First-principles data

Formula  Symmetry  Case  Method  Calculated E_gap [eV]
Pt2 Sn5  -  film with its surfaces parallel to the (10-11) planes, thickness ~8 Å, Pb replacing the outermost Sn atoms  hybrid DFT (HSE06)  0.00
Sc2SbSe  Pnma  (100) surface, 10.2 Å film  DFT (PBEsol)  0.00
AuBiTe3  Cmc21  -  DFT (PBEsol)  0.23
monoclinic As3 Ba2 Mn2 P1 Rh2  C2  -  PBEsol+DMFT  0.00